First-principles data

Q: What does PBEsol give for Si-site Co at the symmetric tilt grain boundary with (114) boundary plane and [1-10] tilt axis in C11b WSi2 (one solute atom per 0.82 nm²) (remark: not checked against measurements)?
A: The minimum segregation energy over all sites, relative to a substitutional site in bulk WSi2 (negative if bound) is -2.68 eV.

Q: What does r2SCAN give for Ti substituted for W at the coincidence interface of tetragonal WSi2(110) and the Si-terminated 3C-SiC(111) surface (substituting for W 1.3 Å from the interface plane, one solute atom per 0.71 nm², matched at 4:9 surface cells, rotated by 0.2°, SiC strained by -1.7% and -2.5%) (remark: not checked against measurements; an idealized interface, with no sites tried inside the SiC)?
A: The E_seg relative to a substitutional site in bulk WSi2 (negative if bound) is 0.03 eV.

Q: What does r2SCAN give for Mn substituting for Si at the tetragonal WSi2(110)/Ti-terminated TiN(111) coincidence interface (one solute atom per 0.71 nm², matched at 4:9 surface cells, rotated by 0.2°, TiN strained by 1.2% and 0.4%) (remark: not checked against measurements; an idealized interface, with no sites tried inside the TiN)?
A: The minimum segregation energy over all sites, relative to a substitutional site in bulk WSi2 (negative if bound) is -0.34 eV.

Q: What does r2SCAN give for P substituting for W at the coincidence interface of tetragonal WSi2(110) with Ta-terminated WC-type TaN(0001) (substituting for W 0.6 Å from the interface plane, one solute atom per 0.71 nm², matched at 4:9 surface cells, rotated by 0.2°, TaN strained by 3.1% and 2.3%) (remark: not checked against measurements; an idealized interface, with no sites tried inside the TaN)?
A: The E_seg relative to a substitutional site in bulk WSi2 (negative if bound) is -2.30 eV.